With HSE, we obtain for a neutral vanadium-site vacancy in VHf2TaC4 (vanadium hafnium tantalum carbide) in R-3m (32-atom host supercell, chemical potentials taken from the elemental phases) (remark: doubtful: it includes the strain energy of another functional's geometry) a formation energy of 7.0 eV.
With GGA-PBEsol, we obtain for neutral antisite barium on the magnesium sublattice in BaMg2AuZn intermetallic in I4mm (25-atom host supercell, chemical potentials taken from the elemental phases) a formation energy of 0.7 eV.
Calculations on a neutral silicon-site vacancy (site 4 of 11) in Ge4Si11C in Cm (32-atom host supercell, chemical potentials taken from the elemental phases) with GGA-PBEsol yield a formation energy of 2.5 eV.
Calculations on neutral antisite rhodium on the germanium sublattice (site 3 of 3) in Sr2Rh3PdGe4 (strontium rhodium palladium germanide) in P-4m2 (30-atom host supercell, chemical potentials taken from the elemental phases) with BEEF-vdW (remark: doubtful: it includes the strain energy of another functional's geometry) yield a formation energy of 1.6 eV.
With BEEF-vdW, we obtain for a neutral gallium-site vacancy (site 1 of 3) in Ga3AlAsSb3 in P1 (32-atom host supercell, chemical potentials taken from the elemental phases) (remark: doubtful: it includes the strain energy of another functional's geometry) a formation energy of 1.9 eV.
Calculations on a neutral H interstitial in PdZn2F6 in P-31m (27-atom cell, from the pure elements) with SevenNet-l3i5 (machine-learned potential) yield a formation energy of -0.4 eV.
With AM05, we obtain for neutral antisite silicon on the germanium sublattice (next to 1 Si and 3 Sn) in Sn4SiGe3 in Pm (32-atom host supercell, chemical potentials taken from the elemental phases) (remark: doubtful: it includes the strain energy of another functional's geometry) a formation energy of 0.1 eV.
With PET-OMAD-S (machine-learned potential), we obtain for a neutral magnesium-site vacancy (12-fold site) in CaMg6Zn6 intermetallic in P6/mmm (39-atom host supercell, chemical potentials taken from the elemental phases) a formation energy of 0.6 eV.